DFT results

Formula; Space group; Theory; Result
Ca2PdAuP2; P-6m2; r2SCAN; V/N 20.4 Å³ per atom
La₃Ir₃Si₇; Amm2; r2SCAN; "volume-normalized absorption cross section of a small nanosphere in water (400–700 nm) 17 μm²/μm³; volume-normalized absorption cross section of a small nanosphere in water (700–1350 nm) 5.2 μm²/μm³"
Cm₄Zr₃TiO₁₄; R-3m; r2SCAN; V/N 13.5 Å³ per atom
CaZnCo2F8; Cmmm; r2SCAN+U; "Zn 3d electron count per atom (filled states) 10; band center ε_3d − E_VBM of occupied Zn states -4.08 eV; Co 3d electron count per atom (filled states) 7.1; band center ε_3d − E_VBM of occupied Co states -2.11 eV; F 2p electron count per atom (filled states) 5.8; band center ε_2p − E_VBM of occupied F states -3.83 eV"